Calculated properties

Cd1 Cl2 I2 Rb2 (I4/mmm) by r²SCAN shifted to the HSE06 gap+SOC -> direct absorption edge (α = 1 μm⁻¹) 3.33 eV, calculated onset energy in excess of the band gap Eg 0.23 eV, direct absorption edge (α = 10 μm⁻¹) 4.50 eV, α_direct at λ = 589 nm 0.00 per μm, theoretical maximum power conversion efficiency of a 0.5 μm thick solar cell from direct absorption 2.2 %
Cu2 Mg1 S4 Si1 (Pmn2₁) by r²SCAN shifted to the HSE06 gap -> direct absorption edge (α = 1 μm⁻¹) 3.32 eV, calculated onset energy in excess of the band gap Eg 0.25 eV, direct absorption edge (α = 10 μm⁻¹) 4.02 eV, α_direct at λ = 589 nm 0.00 per μm, theoretical maximum power conversion efficiency of a 0.5 μm thick solar cell from direct absorption 2.3 %
C₁₂H₁₄AgF₆N₆P (C2/c) by r²SCAN+rVV10 shifted to the HSE06 gap -> direct absorption edge (α = 1 μm⁻¹) 3.11 eV, calculated onset energy in excess of the band gap Eg 0.06 eV, direct absorption edge (α = 10 μm⁻¹) 3.36 eV, α_direct at λ = 589 nm 0.00 per μm, theoretical maximum power conversion efficiency of a 0.5 μm thick solar cell from direct absorption 3.2 %
Bi1 Cs4 Pm3 S8 (R3̄m) by r²SCAN+rVV10 shifted to the HSE06 gap (remark: 4f levels left out) -> direct absorption edge (α = 1 μm⁻¹) 3.38 eV, calculated onset energy in excess of the band gap Eg 0.49 eV, direct absorption edge (α = 10 μm⁻¹) 3.81 eV, α_direct at λ = 589 nm 0.00 per μm, theoretical maximum power conversion efficiency of a 0.5 μm thick solar cell from direct absorption 1.7 %
F1 Ge4 Na5 O16 Pr4 (I4̄) by r²SCAN shifted to the HSE06 gap (remark: 4f levels left out) -> direct absorption edge (α = 1 μm⁻¹) 5.76 eV, calculated onset energy in excess of the band gap Eg 0.18 eV, direct absorption edge (α = 10 μm⁻¹) 6.56 eV, α_direct at λ = 589 nm 0.00 per μm, theoretical maximum power conversion efficiency of a 0.5 μm thick solar cell from direct absorption 0.0 %
ordered Na₀.₆₂₅Li₀.₃₇₅Br (R3̄m) by r²SCAN shifted to the HSE06 gap -> direct absorption edge (α = 1 μm⁻¹) 5.61 eV, calculated onset energy in excess of the band gap Eg 0.01 eV, direct absorption edge (α = 10 μm⁻¹) 6.30 eV, α_direct at λ = 589 nm 0.00 per μm, theoretical maximum power conversion efficiency of a 0.5 μm thick solar cell from direct absorption 0.0 %
Y2NiPdO6 (C2/m) by r²SCAN+U shifted to the HSE06 gap -> direct absorption edge (α = 1 μm⁻¹) 3.12 eV, calculated onset energy in excess of the band gap Eg 0.19 eV, direct absorption edge (α = 10 μm⁻¹) 3.26 eV, α_direct at λ = 589 nm 0.00 per μm, theoretical maximum power conversion efficiency of a 0.5 μm thick solar cell from direct absorption 3.2 %
Bi2 F7 Fr1 (Cmmm) by r²SCAN shifted to the HSE06 gap -> direct absorption edge (α = 1 μm⁻¹) 4.90 eV, calculated onset energy in excess of the band gap Eg 0.01 eV, direct absorption edge (α = 10 μm⁻¹) 5.01 eV, α_direct at λ = 589 nm 0.00 per μm, theoretical maximum power conversion efficiency of a 0.5 μm thick solar cell from direct absorption 0.0 %
InBr2F (C2/m) by r²SCAN+rVV10 shifted to the HSE06 gap -> direct absorption edge (α = 1 μm⁻¹) 4.14 eV, calculated onset energy in excess of the band gap Eg 0.23 eV, direct absorption edge (α = 10 μm⁻¹) 4.76 eV, α_direct at λ = 589 nm 0.00 per μm, theoretical maximum power conversion efficiency of a 0.5 μm thick solar cell from direct absorption 0.0 %
F1 N1 O2 (P2₁/c) by r²SCAN+rVV10 shifted to the HSE06 gap -> direct absorption edge (α = 1 μm⁻¹) 6.51 eV, calculated onset energy in excess of the band gap Eg 0.04 eV, direct absorption edge (α = 10 μm⁻¹) 7.26 eV, α_direct at λ = 589 nm 0.00 per μm, theoretical maximum power conversion efficiency of a 0.5 μm thick solar cell from direct absorption 0.0 %
Ce3 Li1 Na2 S6 (C2/m) by r²SCAN shifted to the HSE06 gap -> direct absorption edge (α = 1 μm⁻¹) 2.86 eV, calculated onset energy in excess of the band gap Eg 0.02 eV, direct absorption edge (α = 10 μm⁻¹) 5.24 eV, α_direct at λ = 589 nm 0.00 per μm, theoretical maximum power conversion efficiency of a 0.5 μm thick solar cell from direct absorption 5.7 %
Ba2Gd(CO3)2F3 (Pbcn) by r²SCAN shifted to the HSE06 gap -> direct absorption edge (α = 1 μm⁻¹) 7.34 eV, calculated onset energy in excess of the band gap Eg 0.04 eV, direct absorption edge (α = 10 μm⁻¹) 9.35 eV, α_direct at λ = 589 nm 0.00 per μm, theoretical maximum power conversion efficiency of a 0.5 μm thick solar cell from direct absorption 0.0 %
Ge2 O8 Rb3 Ta1 (P3̄m1) by r²SCAN shifted to the HSE06 gap -> direct absorption edge (α = 1 μm⁻¹) 5.43 eV, calculated onset energy in excess of the band gap Eg 0.51 eV, direct absorption edge (α = 10 μm⁻¹) 6.00 eV, α_direct at λ = 589 nm 0.00 per μm, theoretical maximum power conversion efficiency of a 0.5 μm thick solar cell from direct absorption 0.0 %
Be1 O3 Se1 (Pbca) by r²SCAN shifted to the HSE06 gap -> direct absorption edge (α = 1 μm⁻¹) 6.39 eV, calculated onset energy in excess of the band gap Eg 0.21 eV, direct absorption edge (α = 10 μm⁻¹) 6.62 eV, α_direct at λ = 589 nm 0.00 per μm, theoretical maximum power conversion efficiency of a 0.5 μm thick solar cell from direct absorption 0.0 %
Ge3 O4 (P4₂/mbc) by r²SCAN shifted to the HSE06 gap -> direct absorption edge (α = 1 μm⁻¹) 3.24 eV, calculated onset energy in excess of the band gap Eg 0.06 eV, direct absorption edge (α = 10 μm⁻¹) 3.71 eV, α_direct at λ = 589 nm 0.00 per μm, theoretical maximum power conversion efficiency of a 0.5 μm thick solar cell from direct absorption 2.4 %
Al1 Cu1 F7 Na2 (Imma) by r²SCAN shifted to the HSE06 gap -> direct absorption edge (α = 1 μm⁻¹) 4.53 eV, calculated onset energy in excess of the band gap Eg 0.13 eV, direct absorption edge (α = 10 μm⁻¹) 4.62 eV, α_direct at λ = 589 nm 0.00 per μm, theoretical maximum power conversion efficiency of a 0.5 μm thick solar cell from direct absorption 0.0 %
C₇H₁₁KO₉S (P1̄) by r²SCAN+rVV10 shifted to the HSE06 gap -> direct absorption edge (α = 1 μm⁻¹) 4.29 eV, calculated onset energy in excess of the band gap Eg 0.04 eV, direct absorption edge (α = 10 μm⁻¹) 4.29 eV, α_direct at λ = 589 nm 0.00 per μm, theoretical maximum power conversion efficiency of a 0.5 μm thick solar cell from direct absorption 0.0 %
Lu2O2(CO3) (Cmcm) by r²SCAN shifted to the HSE06 gap -> direct absorption edge (α = 1 μm⁻¹) 6.83 eV, calculated onset energy in excess of the band gap Eg 0.54 eV, direct absorption edge (α = 10 μm⁻¹) 7.26 eV, α_direct at λ = 589 nm 0.00 per μm, theoretical maximum power conversion efficiency of a 0.5 μm thick solar cell from direct absorption 0.0 %
Mn2 Na4 O5 (Fddd) by r²SCAN+U shifted to the HSE06 gap -> direct absorption edge (α = 1 μm⁻¹) 4.13 eV, calculated onset energy in excess of the band gap Eg 0.55 eV, direct absorption edge (α = 10 μm⁻¹) 4.20 eV, α_direct at λ = 589 nm 0.00 per μm, theoretical maximum power conversion efficiency of a 0.5 μm thick solar cell from direct absorption 0.3 %
Co1 F9 Pb2 Rb3 (P3̄m1) by r²SCAN+U shifted to the HSE06 gap -> direct absorption edge (α = 1 μm⁻¹) 5.23 eV, calculated onset energy in excess of the band gap Eg 0.38 eV, direct absorption edge (α = 10 μm⁻¹) 5.63 eV, α_direct at λ = 589 nm 0.00 per μm, theoretical maximum power conversion efficiency of a 0.5 μm thick solar cell from direct absorption 0.0 %
C₈H₁₄O₁₂Sr₂ (P2₁/c) by r²SCAN+rVV10 shifted to the HSE06 gap -> direct absorption edge (α = 1 μm⁻¹) 6.76 eV, calculated onset energy in excess of the band gap Eg 0.17 eV, direct absorption edge (α = 10 μm⁻¹) 7.45 eV, α_direct at λ = 589 nm 0.00 per μm, theoretical maximum power conversion efficiency of a 0.5 μm thick solar cell from direct absorption 0.0 %
Co2 F6 Zn1 (P3̄1m) by r²SCAN+U shifted to the HSE06 gap -> direct absorption edge (α = 1 μm⁻¹) 4.88 eV, calculated onset energy in excess of the band gap Eg 0.21 eV, direct absorption edge (α = 10 μm⁻¹) 7.01 eV, α_direct at λ = 589 nm 0.00 per μm, theoretical maximum power conversion efficiency of a 0.5 μm thick solar cell from direct absorption 0.0 %
Ca2 H2 O3 (P3̄m1) by r²SCAN+rVV10 shifted to the HSE06 gap -> direct absorption edge (α = 1 μm⁻¹) 5.67 eV, calculated onset energy in excess of the band gap Eg 0.02 eV, direct absorption edge (α = 10 μm⁻¹) 6.74 eV, α_direct at λ = 589 nm 0.00 per μm, theoretical maximum power conversion efficiency of a 0.5 μm thick solar cell from direct absorption 0.0 %
Cd1 Cs1 O9 P3 (Pnma) by r²SCAN shifted to the HSE06 gap -> direct absorption edge (α = 1 μm⁻¹) 7.49 eV, calculated onset energy in excess of the band gap Eg 1.07 eV, direct absorption edge (α = 10 μm⁻¹) 8.10 eV, α_direct at λ = 589 nm 0.00 per μm, theoretical maximum power conversion efficiency of a 0.5 μm thick solar cell from direct absorption 0.0 %